revPBE run on pyrite iridium(IV) oxide (remark: doubtful) finished: density of states within about 0.4 eV of the Fermi level = 0.615 states/eV per atom